{"formula": "F at the asymmetric 52.2° grain boundary (3 -4 0)/(2 -11 10) (Σ75) in fcc Rh", "case": "lowest arrangement found, 3.69 solute atoms per nm²", "xc": "RPBE", "remark": "not checked against measurements; the solute changed the boundary's structure", "segregation energy per solute, mean, from its most favourable site in bulk Rh (negative if bound) [eV]": -2.09}